Within DFT-r2SCAN, the (001) surface of TaPt2 [Cmcm] is found to have a surface energy of 2.42 J/m^2.
Within DFT-r2SCAN, a (110)-oriented Ge2 Mn1 O6 surface [P4_2/mnm, No. 136] is found to have a surface energy of 1.14 J/m^2.
a (001)-oriented Cs1 O6 Pb3 surface [Cmcm, No. 63] was studied in DFT-r2SCAN, where its surface energy equals 0.21 J/m^2.
Within DFT (LDA), a (011)-oriented Ac2 Pd6 Si1 surface [Pmmn, No. 59] is found to have a surface energy of 1.16 J/m^2.
Within DFT-PBEsol, a (0001)-oriented Hf3 N4 Sc1 Te2 surface [P-3m1, No. 164] is found to have a surface energy of 0.61 J/m^2.
Within DFT-r2SCAN, a (100)-oriented Al3 As3 Ga1 Sb1 surface [Pmm2, No. 25] is found to have a surface energy of 0.74 J/m^2.
a (001)-oriented Al2 Nb1 Ti1 surface [Amm2, No. 38] was studied in DFT-r2SCAN, where its surface energy equals 1.85 J/m^2.
a (111)-oriented S2 Sn1 surface [Fd-3m, No. 227] was studied in r2SCAN+rVV10, where its surface energy equals 0.52 J/m^2.
The (107) surface of V7Mn6Fe2 [I4/mmm] was studied in DFT-r2SCAN, where its surface energy equals 2.50 J/m^2.
The (011) surface of Sr8Zn4Ta3SbO20F4 [P1] was studied in r2SCAN+rVV10, where its surface energy equals 1.22 J/m^2.
a (103)-oriented O6 Ti8 Yb1 surface [C2/m, No. 12] was studied in DFT-r2SCAN, where its surface energy equals 1.33 J/m^2.
The (0001) surface of CaPbBi2Te5 [P3m1] was studied in DFT-r2SCAN, where its surface energy equals 0.12 J/m^2.
a (001)-oriented Ca4 Sn1 Te5 surface [P2_1/m, No. 11] was studied in DFT-r2SCAN, where its surface energy equals 0.08 J/m^2.
Within DFT-r2SCAN, a (100)-oriented Cu1 In5 S8 surface [F-43m, No. 216] is found to have a surface energy of 0.34 J/m^2.
Within DFT-r2SCAN, a (100)-oriented Al1 Os2 Re3 V3 W1 surface [I4/mmm, No. 139] is found to have a surface energy of 3.17 J/m^2.
Within r2SCAN+rVV10, a (010)-oriented Nb2 Se4 Sr1 surface [Pbcm, No. 57] (remark: may be polar) is found to have a surface energy of 1.12 J/m^2.
a (100)-oriented O12 Sr3 Te2 Zn3 surface [Ia-3d, No. 230] was studied in r2SCAN+rVV10 (remark: may be polar), where its surface energy equals 1.80 J/m^2.
a (321)-oriented Mo1 W7 surface [Im-3m, No. 229] was studied in DFT-r2SCAN, where its surface energy equals 3.73 J/m^2.
a (001)-oriented Ba1 Ga4 O7 surface [C2/c, No. 15] was studied in DFT-r2SCAN, where its surface energy equals 1.04 J/m^2.
The (12-30) surface of AcI3 [P63/m] was studied in DFT-r2SCAN, where its surface energy equals 0.10 J/m^2.
Within DFT-r2SCAN, a (023)-oriented Lu2 Mo3 O12 surface [C2/c, No. 15] is found to have a surface energy of 0.63 J/m^2.
Within r2SCAN+rVV10, a (10-10)-oriented Al3 In1 Te6 surface [P3_2, No. 145] is found to have a surface energy of 0.51 J/m^2.
a (41-50)-oriented Be1 Ru7 Ti6 surface [R-3, No. 148] was studied in DFT-r2SCAN, where its surface energy equals 2.91 J/m^2.
Within DFT-r2SCAN, a (211)-oriented S2 Si1 surface [I-42d, No. 122] is found to have a surface energy of 0.11 J/m^2.
a (10-10)-oriented hexagonal GaN surface was studied in DFT-r2SCAN, where its surface energy equals 1.87 J/m^2.
The (010) surface of La2SnO [P21/c] was studied in DFT-r2SCAN, where its surface energy equals 0.73 J/m^2.
Within DFT-r2SCAN, a (211)-oriented double perovskite Ba2InNbO6 surface is found to have a surface energy of 1.30 J/m^2.
The (20-3) surface of Ca5Si2O8(O2) [P21/c] was studied in DFT-r2SCAN (remark: perhaps lowered by a distortion), where its surface energy equals 1.09 J/m^2.
Within r2SCAN+rVV10, a (100)-oriented Pb1 S2 Sr1 surface [I4_1/amd, No. 141] is found to have a surface energy of 0.44 J/m^2.
a (0001)-oriented Cs1 O5 Sc3 surface [P-6m2, No. 187] was studied in r2SCAN+rVV10 (remark: may be polar), where its surface energy equals 2.18 J/m^2.
Within r2SCAN+rVV10, a (331)-oriented half-Heusler LiMgAs surface is found to have a surface energy of 0.84 J/m^2.
Within DFT-r2SCAN, the (021) surface of Mo3Ge2Si4 [Immm] is found to have a surface energy of 2.09 J/m^2.